r2SCAN+rVV10 predicts that NiTeSe (P3m1) has a reflectance (450 nm) of 59 %, a reflectance (550 nm) of 69 %, a reflectance (633 nm) of 67 % and a reflectance (650 nm) of 67 %.

r²SCAN predicts that SrLa2Cu2 (P4/mbm) has a reflectance (450 nm) of 51 %, a reflectance (550 nm) of 57 %, a reflectance (633 nm) of 57 % and a reflectance (650 nm) of 58 %.

r²SCAN predicts that Hf6NiRh5 (Immm) has a reflectance (450 nm) of 33 %, a reflectance (550 nm) of 40 %, a reflectance (633 nm) of 53 % and a reflectance (650 nm) of 56 %.

r²SCAN gives Y3Pd12In (P4/mmm) a reflectance (450 nm) of 56 %, a reflectance (550 nm) of 52 %, a reflectance (633 nm) of 49 % and a reflectance (650 nm) of 48 %.

r²SCAN predicts that BaAuZn2Al (Imm2) has a reflectance (450 nm) of 58 %, a reflectance (550 nm) of 64 %, a reflectance (633 nm) of 63 % and a reflectance (650 nm) of 64 %.

r²SCAN predicts that Sc6Al2ON (Fm-3m) has a reflectance (450 nm) of 56 %, a reflectance (550 nm) of 57 %, a reflectance (633 nm) of 56 % and a reflectance (650 nm) of 57 %.

r²SCAN predicts that ScInO (R-3m) has a reflectance (450 nm) of 62 %, a reflectance (550 nm) of 55 %, a reflectance (633 nm) of 56 % and a reflectance (650 nm) of 58 %.

r2SCAN+rVV10 gives La6P2NS3 (C2/m) a reflectance (450 nm) of 25 %, a reflectance (550 nm) of 19 %, a reflectance (633 nm) of 8 % and a reflectance (650 nm) of 7 %.

r2SCAN+rVV10 gives La4GeSe2S (Imma) a reflectance (450 nm) of 25 %, a reflectance (550 nm) of 26 %, a reflectance (633 nm) of 29 % and a reflectance (650 nm) of 30 %.

r²SCAN gives BaIrO3 (P6_3mc) a reflectance (450 nm) of 16 %, a reflectance (550 nm) of 11 %, a reflectance (633 nm) of 11 % and a reflectance (650 nm) of 15 %.

r²SCAN predicts that La2ScRh3As4 (P-4m2) has a reflectance (450 nm) of 42 %, a reflectance (550 nm) of 41 %, a reflectance (633 nm) of 40 % and a reflectance (650 nm) of 41 %.

r2SCAN+rVV10 gives Ba2Sb3 (Immm) a reflectance (450 nm) of 48 %, a reflectance (550 nm) of 47 %, a reflectance (633 nm) of 49 % and a reflectance (650 nm) of 49 %.

r²SCAN predicts that NiGaGe (F-43m) has a reflectance (450 nm) of 66 %, a reflectance (550 nm) of 45 %, a reflectance (633 nm) of 40 % and a reflectance (650 nm) of 41 %.

r²SCAN predicts that Eu2ZnGa (Fm-3m) has a reflectance (450 nm) of 58 %, a reflectance (550 nm) of 51 %, a reflectance (633 nm) of 50 % and a reflectance (650 nm) of 50 %.

r²SCAN gives Y2Pd5Cu2Zn (P4/mbm) a reflectance (450 nm) of 54 %, a reflectance (550 nm) of 60 %, a reflectance (633 nm) of 61 % and a reflectance (650 nm) of 61 %.

r²SCAN predicts that Fe5B2 (Cmmm) has a reflectance (450 nm) of 52 %, a reflectance (550 nm) of 56 %, a reflectance (633 nm) of 57 % and a reflectance (650 nm) of 56 %.